Simulation summary

rSCAN predicts that AlIn in P4/mmm has a volume per atom of 21.4 A^3/atom.